DFT results

Task: estimate the r2SCAN molecular dynamics result for a recoiling Si atom in SiC (P63mc) (4H polytype, on one of the polytype's inequivalent sites, bonded to 4 C, 192-atom cell at 0 K, kicked along [1 -0.01 -0.99 -0.23], 4° from pointing at a bonded neighbour, on a line that passes 0.1 Å from the C atom 1.9 Å ahead, one trajectory after a recoil of 20.6 eV).
Answer: final number of carbon vacancies (V_C) 1, final number of silicon vacancies (V_Si) 0.00, residual misplaced atom count (interstitial, shifted or anti-site) 2, number of same-species replacements 0.00 and final distance of the primary recoil atom from its original lattice site 0.2 Å